Calculated properties

formula & system & theory & remark & energy of mixing from Mo3SeS5 and W3SeS5 as such sheets [meV/atom] \\
\hline
Mo2WSeS5 & 2D slab & Stillinger-Weber (force field) & doubtful: the cell and its end members may not have kept one structure & 0.078 \\